Fe3OF5 (space group C2/m) was studied in r2SCAN+U, where its Js equals 0.11 T.
vacancy-ordered double perovskite Tl₂ZrCl₆ (space group No. 225) was studied in HSE06, where its computed direct band gap equals 4.69 eV, its computed Eg (with SOC) equals 4.50 eV and its computed lowest direct bandgap including spin-orbit interaction equals 4.66 eV.
Ca₃Pd₇B₂ (space group No. 166) was studied in r2SCAN, where its ε2 at 3 eV excluding the intraband (Drude) term equals 8.3 and its ε2 at 5 eV excluding the intraband (Drude) term equals 5.5.
Within r2SCAN, La₃Rh₄As₄ (space group No. 71) is found to have a n(As 4s) per atom summed over filled states of 1.5, an occupied As 4s band centre relative to EF of -11.70 eV, a n(As 4p) per atom summed over filled states of 3.5 and an occupied As 4p band centre relative to EF of -3.95 eV.